Compound  Symmetry  Method  E_form [eV atom⁻¹]
Mg3Zn2BeN4  I212121  DFT-HSE06  -0.5
layered perovskite K₂MnF₄  -  DFT-HSE06  -2.9
CaCdO2  P63/mmc  r2SCANh  -2.2
TiCrB  P-62m  DFT-r2SCAN  -0.4
Ag₂GaAlTe₄  I-4  DFT-r2SCAN  -0.4
KNa₃WO₅  C2/m  r2SCAN+rVV10  -2.2
Tl2SiF6  Fm-3m  r2SCAN+rVV10  -2.9
TlSrO₂Cl  C2/m  DFT-r2SCAN  -1.9
La2CrMoO6  R-3  DFT-r2SCAN  -3.0
Zr₅GaAl₃  P6₃/mcm  DFT-r2SCAN  -0.5
gurimite (Ba₃V₂O₈)  -  DFT-r2SCAN  -3.1
K₂Mn₃FeSb₄  Cmme  DFT-r2SCAN  -0.3